Simulation summary

Compound; Symmetry; Method; Remark; Formation energy [eV/atom]
tetragonal ThCs2Cl5I; No. 107; MACE-MPA-0 (machine-learned potential); -; -2.18
monoclinic AlTlSSe; No. 6; r2SCAN+D3(BJ); -; -0.56
cubic AgSnGe; No. 216; LDA; -; 0.14
tetragonal SnGa2HgAs4; No. 121; PET-MAD-S 1.6 (machine-learned potential); -; -0.23
tetragonal Hf2ScMgN; No. 123; r2SCAN; -; -0.78
CdAu2GeS2Se2; C2; r2SCAN+D3(BJ); doubtful: it includes the strain energy of another functional's geometry; -0.35
cubic ordered Rb0.5Na0.5TaO3; No. 225; r2SCAN; -; -2.87
tetragonal MgCa4La; No. 123; PBEsol; -; 0.03
orthorhombic ordered Mg0.4Zn0.6S0.8Se0.2; No. 44; WC; -; -1.02
Cd4SSe2Te; P3m1; PBEsol; -; -0.52
orthorhombic Fr2SeS2; No. 36; r2SCAN+D3(BJ)-ATM+SOC; -; -1.00
Ba2MgIn3; Cm; r2SCAN+SOC; doubtful: it includes the strain energy of another functional's geometry; -0.55
monoclinic Nb2MgS6; No. 12; r2SCAN; -; -1.02
rhombohedral Rh4SbAs3Se4; No. 146; optB86b-vdW; doubtful: it includes the strain energy of another functional's geometry; -0.54
orthorhombic InTi2; No. 63; PET-OMat-S (machine-learned potential); -; -0.14
tetragonal GaCd2AgSe4; No. 121; HSE06; -; -0.67